DFT results

| crystal | experiment | method | heat of formation [eV atom⁻¹] |
|---|---|---|---|
| CrB-type BV | formation enthalpy -138.49 kJ/mol (298 K) | PBEsol | -0.91 |